Calculated properties

- chalcopyrite As2GeMg: PBEsol shear modulus (Hill average) 24.84 GPa, Young's modulus (Hill average) 65.09 GPa, elastic constant C11 85.74 GPa, elastic constant C12 43.83 GPa, elastic constant C13 47.70 GPa, elastic constant C33 67.44 GPa
- BrI3O4Sc4 (Cm): MACE-MPA-0+D3(BJ) (machine-learned potential) shear modulus (Hill average) 21.41 GPa, Young's modulus (Hill average) 53.64 GPa, highest zone-centre vibration of the computed cell 556.0 cm⁻¹, Poisson's ratio (Hill average) 0.253
- Hg4SSe2Te (C2/m): PET-OMAD-S (machine-learned potential) shear modulus (Hill average) 21.67 GPa, Young's modulus (Hill average) 58.51 GPa, Poisson's ratio (Hill average) 0.350, longitudinal speed of sound in a polycrystal 3.069 km/s, transverse speed of sound in a polycrystal 1.474 km/s, elastic Debye temperature 172.7 K
- AlGa5InP7 (R3m): PET-MAD-S 1.6 (machine-learned potential) shear modulus (Hill average) 44.87 GPa, Young's modulus (Hill average) 112.5 GPa, elastic constant C11 143.6 GPa, elastic constant C12 45.96 GPa, elastic constant C13 36.47 GPa, elastic constant C33 158.8 GPa
- Ba2Mg3O5 (Immm): SevenNet-0 (machine-learned potential) shear modulus (Hill average) 51.02 GPa, Young's modulus (Hill average) 129.5 GPa, highest zone-centre vibration of the computed cell 508.5 cm⁻¹, Poisson's ratio (Hill average) 0.269, longitudinal speed of sound in a polycrystal 5.798 km/s, transverse speed of sound in a polycrystal 3.259 km/s
- BrCdCl5Fr2Mn (Cm): PBEsol shear modulus (Hill average) 5.15 GPa, Young's modulus (Hill average) 13.82 GPa, highest zone-centre vibration of the computed cell 250.8 cm⁻¹, largest spin moment on one atom 4.427 μB, energy of mixing from Fr2Mn2BrCl5 and Fr2Cd2BrCl5 in the Amm2 structure 0.609 meV/atom, Poisson's ratio (Hill average) 0.342
- AsCu2Hf2PSi2 (P4mm): PET-OMat-S (machine-learned potential) shear modulus (Hill average) 69.07 GPa, Young's modulus (Hill average) 176.0 GPa, elastic constant C11 241.0 GPa, elastic constant C12 86.95 GPa, elastic constant C13 92.03 GPa, elastic constant C33 162.7 GPa
- BiLaLi2Te4 (P2/m): PET-OMAD-S (machine-learned potential) shear modulus (Hill average) 15.53 GPa, Young's modulus (Hill average) 40.06 GPa, Poisson's ratio (Hill average) 0.290, longitudinal speed of sound in a polycrystal 2.909 km/s, transverse speed of sound in a polycrystal 1.583 km/s, elastic Debye temperature 170.7 K
- AgGa2Ti (P4/mmm): MACE-MPA-0 (machine-learned potential) shear modulus (Hill average) 51.23 GPa, Young's modulus (Hill average) 132.0 GPa, elastic constant C11 154.7 GPa, elastic constant C12 64.25 GPa, elastic constant C13 85.22 GPa, elastic constant C33 162.8 GPa
- Sc2SeS (R-3m): MACE-MPA-0 (machine-learned potential) shear modulus (Hill average) 48.56 GPa, Young's modulus (Hill average) 121.8 GPa, elastic constant C11 155.8 GPa, elastic constant C12 45.26 GPa, elastic constant C13 54.05 GPa, elastic constant C33 125.0 GPa
- AlAs2Ga3Sb2 (R3m): MACE-MPA-0 (machine-learned potential) shear modulus (Hill average) 26.16 GPa, Young's modulus (Hill average) 67.27 GPa, elastic constant C11 91.91 GPa, elastic constant C12 33.74 GPa, elastic constant C13 28.41 GPa, elastic constant C33 106.9 GPa
- Ga5P4Sb (R3m): PET-OMat-S (machine-learned potential) shear modulus (Hill average) 40.09 GPa, Young's modulus (Hill average) 99.72 GPa, elastic constant C11 120.0 GPa, elastic constant C12 37.15 GPa, elastic constant C13 32.51 GPa, elastic constant C33 139.9 GPa
- La2NiZn (R3m): MACE-MPA-0 (machine-learned potential) (remark: doubtful: it relaxed to a cell whose proportions differ from the given one's by over 8%) shear modulus (Hill average) 16.24 GPa, Young's modulus (Hill average) 43.01 GPa, elastic constant C11 74.84 GPa, elastic constant C12 42.77 GPa, elastic constant C13 28.04 GPa, elastic constant C33 43.37 GPa
- Al2MgSrZn (I-4m2): MACE-MPA-0 (machine-learned potential) shear modulus (Hill average) 24.06 GPa, Young's modulus (Hill average) 60.18 GPa, elastic constant C11 60.56 GPa, elastic constant C12 26.67 GPa, elastic constant C13 31.00 GPa, elastic constant C33 64.39 GPa
- AlGeLa (I41md): PET-OMAD-S (machine-learned potential) shear modulus (Hill average) 40.97 GPa, Young's modulus (Hill average) 103.6 GPa, elastic constant C11 106.2 GPa, elastic constant C12 50.23 GPa, elastic constant C13 53.40 GPa, elastic constant C33 139.1 GPa
- Br2CaClPb2Sb (P4/mmm): PET-OMAD-S (machine-learned potential) shear modulus (Hill average) 13.94 GPa, Young's modulus (Hill average) 36.70 GPa, elastic constant C11 68.12 GPa, elastic constant C12 21.62 GPa, elastic constant C13 11.13 GPa, elastic constant C33 76.03 GPa
- CaHP (Pnma): PET-MAD-S 1.6 (machine-learned potential) shear modulus (Hill average) 31.67 GPa, Young's modulus (Hill average) 77.93 GPa, Poisson's ratio (Hill average) 0.231, longitudinal speed of sound in a polycrystal 6.326 km/s, transverse speed of sound in a polycrystal 3.744 km/s, elastic Debye temperature 474.2 K
- AgBrCl3Na3 (Pm-3m): PET-MAD-S 1.6 (machine-learned potential) shear modulus (Hill average) 14.36 GPa, Young's modulus (Hill average) 37.47 GPa, elastic constant C11 60.85 GPa, elastic constant C12 17.47 GPa, elastic constant C44 10.84 GPa, highest zone-centre vibration of the computed cell 207.8 cm⁻¹
- PdPt3Ag (C2/c): PET-OMat-S (machine-learned potential) shear modulus (Hill average) 45.07 GPa, Young's modulus (Hill average) 125.3 GPa, Poisson's ratio (Hill average) 0.390, longitudinal speed of sound in a polycrystal 3.864 km/s, transverse speed of sound in a polycrystal 1.640 km/s, elastic Debye temperature 219.8 K
- BaCu4O4Sr (I-4m2): PET-OMAD-S (machine-learned potential) shear modulus (Hill average) 24.50 GPa, Young's modulus (Hill average) 66.30 GPa, highest zone-centre vibration of the computed cell 596.2 cm⁻¹, energy of mixing from BaCu2O2 and SrCu2O2 in the I41/amd structure 7.660 meV/atom, Poisson's ratio (Hill average) 0.353, longitudinal speed of sound in a polycrystal 4.270 km/s
- Ir2Sn2Zn (P-3m1): MACE-MPA-0 (machine-learned potential) shear modulus (Hill average) 43.63 GPa, Young's modulus (Hill average) 118.0 GPa, elastic constant C11 170.3 GPa, elastic constant C12 102.6 GPa, elastic constant C13 103.5 GPa, elastic constant C33 257.4 GPa
- GeW7 (Pm-3): MACE-MPA-0 (machine-learned potential) shear modulus (Hill average) 99.07 GPa, Young's modulus (Hill average) 269.6 GPa, elastic constant C11 521.1 GPa, elastic constant C12 222.8 GPa, elastic constant C44 74.92 GPa, Poisson's ratio (Hill average) 0.361
- Cu2O4ScY (P-3m1): MACE-MPA-0+D3(BJ) (machine-learned potential) shear modulus (Hill average) 32.41 GPa, Young's modulus (Hill average) 89.49 GPa, elastic constant C11 176.3 GPa, elastic constant C12 68.68 GPa, elastic constant C13 93.69 GPa, elastic constant C33 311.3 GPa
- tetragonal OPd: PBEsol shear modulus (Hill average) 35.88 GPa, Young's modulus (Hill average) 101.0 GPa, elastic constant C11 239.0 GPa, elastic constant C12 109.7 GPa, elastic constant C13 172.2 GPa, elastic constant C33 347.7 GPa
- AlMoNiW (F-43m): HSE06 shear modulus (Hill average) 69.41 GPa, Young's modulus (Hill average) 188.9 GPa, elastic constant C11 271.5 GPa, elastic constant C12 203.9 GPa, elastic constant C44 111.9 GPa, Poisson's ratio (Hill average) 0.361
- Cu2Mg3Sn (P4/mmm): PET-OMAD-S (machine-learned potential) shear modulus (Hill average) 20.40 GPa, Young's modulus (Hill average) 54.83 GPa, elastic constant C11 85.95 GPa, elastic constant C12 45.22 GPa, elastic constant C13 47.10 GPa, elastic constant C33 76.19 GPa
- PtPd5 (P-6m2): PET-OMat-S (machine-learned potential) shear modulus (Hill average) 37.47 GPa, Young's modulus (Hill average) 104.9 GPa, elastic constant C11 242.4 GPa, elastic constant C12 162.6 GPa, elastic constant C13 124.2 GPa, elastic constant C33 259.9 GPa
- CdO3Sn (R3c): PET-OMat-S (machine-learned potential) shear modulus (Hill average) 71.52 GPa, Young's modulus (Hill average) 184.3 GPa, energy relative to the R-3 structure 33.02 meV/atom, Poisson's ratio (Hill average) 0.288, longitudinal speed of sound in a polycrystal 5.800 km/s, transverse speed of sound in a polycrystal 3.164 km/s; vs observed: CdO3Sn (perovskite structure, Pnma): longitudinal speed of sound 6.33 km/s (polycrystal), transverse speed of sound 3.38 km/s (polycrystal)
- InAl7N5AsP2 (Pm): MACE-MPA-0 (machine-learned potential) shear modulus (Hill average) 49.21 GPa, Young's modulus (Hill average) 130.4 GPa, highest zone-centre vibration of the computed cell 697.6 cm⁻¹, energy of mixing from InAl7N5P3 and InAl7N5As3 in the Pm structure -2.027 meV/atom, Poisson's ratio (Hill average) 0.326, Vickers hardness (empirical estimate) 7.430 GPa
- CoNi4Pt3 (P4/mmm): MACE-MPA-0 (machine-learned potential) shear modulus (Hill average) 86.77 GPa, Young's modulus (Hill average) 230.0 GPa, elastic constant C11 371.6 GPa, elastic constant C12 125.5 GPa, elastic constant C13 181.8 GPa, elastic constant C33 263.9 GPa
- FeKO6Sc2 (R-3): CHGNet 0.3.0+D3(BJ) (machine-learned potential) shear modulus (Hill average) 42.95 GPa, Young's modulus (Hill average) 111.0 GPa, elastic constant C11 177.9 GPa, elastic constant C12 66.34 GPa, elastic constant C13 39.56 GPa, elastic constant C33 158.6 GPa
- Li2O5Sc2Se2Sr3 (I4/mmm): MACE-MPA-0 (machine-learned potential) shear modulus (Hill average) 45.15 GPa, Young's modulus (Hill average) 112.2 GPa, elastic constant C11 144.4 GPa, elastic constant C12 74.63 GPa, elastic constant C13 38.52 GPa, elastic constant C33 92.37 GPa